Simulation summary

Calculations on the P3̄m1 SrMg₂N₂(101̄1)/P4₁2₁2 SiO₂(001) interface with r2SCAN+rVV10 yield a minimum distance across the interface d_min of 1.69 Å. With r2SCAN with HSE06 band edges, we obtain for Si(001) with a CaSi overlayer, with segregated Te (remark: this method failed its lab check) an n-SBH of 0.31 eV and a p-SBH of 0.81 eV. Calculations on the P3̄m1 Sb₂Te(0001)/Pm3̄n Nb₃Ge(111) interface with r2SCAN+rVV10 yield an ideal work of separation (W_sep) of 2.26 J m⁻², a minimum distance across the interface d_min of 2.83 Å and an interfacial contact potential of 0.36 eV. Calculations on the P6/mmm HfB₂(0001)/Pm3̄m Fe₄N(111) interface with r2SCAN+rVV10 yield an ideal work of separation (W_sep) of 5.50 J m⁻², a minimum distance across the interface d_min of 2.20 Å and an interfacial contact potential of -0.79 eV. Calculations on 4H-SiC(0001) with a RhGa overlayer with r2SCAN with HSE06 band edges (remark: this method failed its lab check) yield an n-SBH of 1.66 eV and a p-SBH of 1.47 eV. With r2SCAN+rVV10 with HSE06 band edges, we obtain for 1L-MoₓW₁₋ₓS₂ (x = 0.75)/1L-WTeS an Ec(Mo₀.₇₅W₀.₂₅S₂) - Ec(WTeS) of 0.275 eV. Calculations on AgMg(110) on SiC(112̄0) (4H structure) with r2SCAN+rVV10 with HSE06 band edges yield an n-SBH of 1.53 eV. With r2SCAN+rVV10 with HSE06 band edges, we obtain for F4̄3m GaAs(110) on Fm3̄m ZrO₂(110) an Ev(GaAs) - Ev(ZrO₂) of 2.70 eV and an Ec(GaAs) - Ec(ZrO₂) of -0.99 eV. With r²SCAN, we obtain for B_(Ge,Si) at the CoSi₂(001)/Si₀.₅Ge₀.₅(001) interface (1.62×10¹⁴ per cm²) (remark: another sort of site lies lower; the contact is strongly strained; an idealized interface; this method failed its lab check) an impurity energy on the Si sublattice in the first atomic plane of CoSi₂, referenced to the principal interfacial site of 0.00 eV, a dopant energy on the Si lattice site in the second CoSi₂ atomic layer from the interface, relative to the primary interface site of 0.63 eV, an energy for Co-site substitution in the CoSi₂ interior with respect to the main interfacial site of 0.38 eV and an energy for Si-site substitution in the CoSi₂ interior with respect to the main interfacial site of 1.85 eV. Calculations on MoS2 on WS2 with HSE06 with r2SCAN's spin-orbit shift yield a theoretical energy gap of WS₂ of 2.044 eV and a theoretical energy gap of MoS₂ of 2.074 eV. With HSE06+SOC, we obtain for Ge0.96875Sn0.03125/ZnSe on Ge(110) (remark: this method failed a lab check: barrier for electrons) an Ec(ZnSe) - Ec(Ge₀.₉₆₈₇₅Sn₀.₀₃₁₂₅) of 0.110 eV. Calculations on H as an interstitial at the interface of MoSi2(001) on Si(110) (1.59×10¹⁴ per cm²) with r²SCAN (remark: the contact is strongly strained; an idealized interface; this method failed its lab check) yield a ΔE (interstitial in Si bulk minus main interface site) of 1.58 eV, a relative energy of the interface interstitial (main interface site as zero) of 0.00 eV and an interstitial site energy in the bulk-like region of MoSi₂, referenced to the main interfacial site of 0.95 eV.